First-principles data

| Compound | Space group | Case | Theory | Remark | Result |
|---|---|---|---|---|---|
| Ca-Cu-Cd compound Ca5Cu2Cd | Fmmm | La dopant on a Ca site (9-fold site), 1 in 20 | DFT (PBEsol) | - | density of electronic states g(E) within roughly 0.4 eV on either side of the Fermi level 0.775 states/eV per atom |
| Sr-Mg-Pt-Zn compound SrMgPt2Zn | I-4m2 | - | WC | - | density of electronic states g(E) within roughly 0.4 eV on either side of the Fermi level 0.343 states/eV per atom |
| TcF2Cl2 | Cmmm | - | r2SCAN+SOC | - | density of electronic states g(E) within roughly 0.4 eV on either side of the Fermi level 0.816 states/eV per atom |
| PtTe5 | P2/m | - | N12 | - | density of electronic states g(E) within roughly 0.4 eV on either side of the Fermi level 0.335 states/eV per atom |
| Sr3Pd4Bi2Sb2 (strontium palladium bismuth antimonide) | P-3m1 | neutral Pd monovacancy (8-fold site), 44-atom cell | DFT (PBEsol) | - | density of electronic states g(E) within roughly 0.4 eV on either side of the Fermi level 0.418 states/eV per atom |
| B2 GaCo | - | Ag dopant on a Ga site, 1 in 16 | DFT (PBEsol) | - | density of electronic states g(E) within roughly 0.4 eV on either side of the Fermi level 0.595 states/eV per atom |
| Ge3C4 | Cm | Ga dopant on a Ge site (site 4 of 6), 1 in 18 | vdW-DF3-opt2 | - | density of electronic states g(E) within roughly 0.4 eV on either side of the Fermi level 0.179 states/eV per atom |
| Mg2Cu3P | P63/mmc | Au substituting for Mg, 1 in 12 | r2SCAN+D3(BJ) | - | density of electronic states g(E) within roughly 0.4 eV on either side of the Fermi level 0.191 states/eV per atom |
| Mo2C (molybdenum carbide) | P-31m | Mn dopant on a Mo site, 1 in 18 | DFT (r2SCAN) | - | density of electronic states g(E) within roughly 0.4 eV on either side of the Fermi level 0.582 states/eV per atom; spin polarization ratio near the Fermi energy 3.43 %; total spin moment ms of the cell 3.349 μ_B; largest single-site spin moment (m_max) 3.129 μ_B |
| Ti2WMoTe8 (titanium tungsten molybdenum telluride) | Pmm2 | neutral Li interstitial, 24-atom cell | rVV10 | - | density of electronic states g(E) within roughly 0.4 eV on either side of the Fermi level 0.662 states/eV per atom |
| Nb2WSi6 (niobium tungsten silicide) | C222 | neutral Nb on the W site, 36-atom cell | mBEEF | - | density of electronic states g(E) within roughly 0.4 eV on either side of the Fermi level 0.299 states/eV per atom |
| Mg2Fe3P | R-3m | Ru substituting for Fe, 1 in 12 | hybrid DFT (HSE06) | not the ground state | density of electronic states g(E) within roughly 0.4 eV on either side of the Fermi level 0.323 states/eV per atom; spin polarization ratio near the Fermi energy -12.03 %; total spin moment ms of the cell 29.75 μ_B; largest single-site spin moment (m_max) 3.007 μ_B |
| Fe-Rh-Pd-Zn compound FeRhPdZn | F-43m | neutral Rh monovacancy, 32-atom cell | DFT (PBEsol) | - | density of electronic states g(E) within roughly 0.4 eV on either side of the Fermi level 0.780 states/eV per atom; spin polarization ratio near the Fermi energy -68.69 %; total spin moment ms of the cell 31.08 μ_B; largest single-site spin moment (m_max) 3.232 μ_B |
| Ni5AuCu2In4 | P3m1 | Zn substituting for Cu (next to 3 Au, 5 In and 6 Ni), 1 in 6 | r2SCAN+rVV10 | - | density of electronic states g(E) within roughly 0.4 eV on either side of the Fermi level 0.493 states/eV per atom |
| ScHfZr6 | Amm2 | neutral Sc-on-Zr antisite (site 2 of 4), 32-atom cell | r2SCAN+D3(BJ)-ATM+SOC | - | density of electronic states g(E) within roughly 0.4 eV on either side of the Fermi level 0.875 states/eV per atom |
| Sn3Ge11 | R3m | - | HISS | - | density of electronic states g(E) within roughly 0.4 eV on either side of the Fermi level 0.022 states/eV per atom |